Computed values

Crystal, Space group, System, Theory, Remark, Result
Mg2PtAg, Pmmm, -, r2SCAN meta-GGA, -, lowest optical phonon at the zone centre (negative if imaginary) 88.13 cm⁻¹
ZnLaPt2Al2, P-3m1, cell parameters taken from MgLaPt2Al2, r2SCAN meta-GGA, -, density of states within about 0.2 eV of the Fermi level 0.419 states/eV per atom
SnCl3, C2/m, at 2 GPa, HSE06+D3, "doubtful: the cells may differ in a second way, such as a distortion that only some of them made, so their differences needn't come from the stated change; without LO-TO splitting", top optical phonon 391 cm-1
SrSe3, P-42_1m, -, HSE06 hybrid DFT, -, volume 26 Å³/atom
Hf3BN2, Immm, -, GGA-PBEsol, without LO-TO splitting, top optical phonon 668 cm-1
Ba4Mg2PtAuSn4, Imm2, -, GGA-PBEsol, -, energy of formation -0.6 eV/atom
BaSrZnSeO6, F-43m, -, sX-LDA, doubtful: the cell and its end members may not have kept one structure, energy of mixing from Ba2ZnSeO6 and Sr2ZnSeO6 in the Fm-3m structure 10.91 meV/atom
Ca3As2P, P-62m, -, HSE06 hybrid DFT, -, volume 26 Å³/atom
Na4GaBr5, I4/m, -, TASK, -, hole mass (harmonic mean over directions) 0.656 m_e
RbAlSiO4, I-4, -, PET-MAD-S 1.6 (machine-learned potential), -, volume 16 Å³/atom
SrNbNiAs2, I-4m2, -, SCAN+rVV10, -, density of states within about 0.2 eV of the Fermi level 0.720 states/eV per atom
Ga2Al2Te3Se3, Cm, -, vdW-DF-C09, -, theoretical band gap 1.0 eV
Ti2VSi2Ge, Cmmm, -, vdW-DF-cx, -, density of states within about 0.2 eV of the Fermi level 0.619 states/eV per atom
La2Zr2O5Te2, I4/mmm, -, GGA-PBEsol, -, elastic Debye temperature 328.7 K
NbHfC, P3m1, cell parameters taken from NbWC, DFT-LDA, -, density of states within about 0.2 eV of the Fermi level 0.699 states/eV per atom; mean Fermi velocity 3.658 10⁵ m/s
Pb3SnO6, R-3, -1% uniaxial strain parallel to [11-20], DFT-LDA, -, volume 14 Å³/atom
BeHgMgTe3, Imm2, -, GGA-PBEsol, -, bulk modulus 45 GPa
Ba2InAlO5, Imma, -, GGA-PBEsol, -, shear modulus (Hill average) 57.00 GPa; Young's modulus (Hill average) 146.1 GPa; highest zone-centre vibration of the computed cell 806.9 cm⁻¹; Poisson's ratio (Hill average) 0.282; longitudinal speed of sound in a polycrystal 5.559 km/s; transverse speed of sound in a polycrystal 3.065 km/s
Mg2Cd2Se3S, P1, -, r2SCAN meta-GGA, -, volume 26 Å³/atom
BaMgAu2Sn, F222, -, HSE06 hybrid DFT, -, theoretical band gap 0.0 eV
CrCu3Se4, P-43m, -, HISS, -, density of states within about 0.4 eV of the Fermi level 0.308 states/eV per atom; spin polarisation near the Fermi level 78.01 %; largest spin moment on one atom 2.764 μB
Zr2ZnC, P63/mmc, -, SevenNet-0 (machine-learned potential), -, bulk modulus 112 GPa
HfRu3B, Pm-3m, -, rev-vdW-DF2, -, volume 14 Å³/atom
YScCu6, P4/mmm, -, MACE-MPA-0 (machine-learned potential), -, elastic constant C11 125.7 GPa; elastic constant C12 48.14 GPa; elastic constant C13 85.34 GPa; elastic constant C33 94.90 GPa; elastic constant C44 22.37 GPa
ScGaAl3N5, Imm2, -, TASK, -, hole mass (harmonic mean over directions) 1.035 m_e
Zn3SSe2, I-4m2, -, GW (G0W0 from r2SCAN), -, theoretical band gap 2.8 eV
Mg3Cd4S5Se2, R3m, -, PBEsol+D3, -, energy of formation -1.0 eV/atom
NbAu4, I4/m, -, vdW-DF-cx, -, volume 17 Å³/atom
Cs2CdMgI2Br4, I4/mmm, -, MACE-MPA-0+D3(BJ) (machine-learned potential), -, volume 36 Å³/atom
Ba4AsBrCl4, Cm, -, PET-OMat-S (machine-learned potential), -, energy of formation -2.3 eV/atom
ReFeCo, P3m1, -, DFT-LDA, -, density of states within about 0.2 eV of the Fermi level 1.522 states/eV per atom; mean Fermi velocity 2.774 10⁵ m/s; spin polarisation near the Fermi level -9.26 %; largest spin moment on one atom 1.418 μB
CaGeP2O8, C2/m, -, SevenNet-0 (machine-learned potential), -, energy of formation -2.4 eV/atom